First-principles data

| Formula | Symmetry | Case | Method | Remark | Lattice thermal conductivity at 200 K [W/(m K)] | Lattice thermal conductivity at 400 K [W/(m K)] | Lattice thermal conductivity at 600 K [W/(m K)] |
|---|---|---|---|---|---|---|---|
| wurtzite AlN | - | substitutional Gd on the Al site, neutral, 1e20 defects/cm³, averaged over directions | PBEsol (partly with r2SCAN force constants) + T-matrix and Boltzmann transport | the same calculation in r2SCAN missed its lab check | 130 | 86.7 | 64.4 |
| 3C-SiC | F-43m, #216 | substitutional Cr on the Si site, charge +2, no free-carrier scattering, 1e20 defects/cm³ | HSE06 (partly with r2SCAN force constants) + T-matrix and Boltzmann transport | the same calculation in r2SCAN missed its lab check on dopants that give free carriers; the defect's scattering is probably a little low; may not be converged in the phonon mesh; from a small supercell, whose images affect the defect strongly | 449 | 221 | 153 |
| C | Fd-3m | interstitial F, charge +1, no free-carrier scattering, 1e20 defects/cm³ | PBEsol (partly with r2SCAN force constants) + T-matrix and Boltzmann transport | the same calculation in r2SCAN missed its lab check on dopants that give free carriers; from a small supercell, whose images affect the defect strongly; rough, as an atom is too loosely held to be harmonic | 1800 | 707 | 537 |
| GaInZnO4 | R3m, #160 | substitutional Ta on the In site, ordered model, charge +2, no free-carrier scattering, 1e20 defects/cm³, averaged over directions | PBEsol (partly with r2SCAN force constants) + T-matrix and Boltzmann transport | the same calculation in r2SCAN missed its lab check on dopants that give free carriers; the defect's scattering is probably a little low; the real, disordered material conducts heat much less well | 30.1 | 13.8 | 8.97 |
| bixbyite In2O3 | - | Zn in an interstitial position, charge +2, no free-carrier scattering, 1e20 defects/cm³ | PBEsol (partly with r2SCAN force constants) + T-matrix and Boltzmann transport | the same calculation in r2SCAN missed its lab check on dopants that give free carriers; the defect's scattering is probably a little low | 12.2 | 6.72 | 4.89 |
| β-Ga2O3 | C2/m, #12 | substitutional P on the O site, threefold (two tetrahedral Ga neighbors) O site, charge -1, P relaxed off the site, no free-carrier scattering, 1e20 defects/cm³, averaged over directions | HSE06 (partly with r2SCAN force constants) + T-matrix and Boltzmann transport | the same calculation in r2SCAN missed its lab check on dopants that give free carriers; the defect's scattering is probably a little low | 19.0 | 9.76 | 6.73 |